tetragonal GaSc₃N₄ in P4/mmm, tetragonal | PET-OMat-S (machine-learned potential) | average volume per atom 11.2 Å³/atom
monoclinic AlCu₂ScO₄ in C2/m, monoclinic | DFT-PBEsol | ρ 4.836 g cm⁻³ | mean distance to the closest neighbouring atom 1.873 angstrom | cell parameter a 11.41 angstrom | length of lattice vector b 3.025 angstrom | cell parameter along the c axis 5.293 angstrom | angle β between the conventional lattice vectors a and c 98.68 deg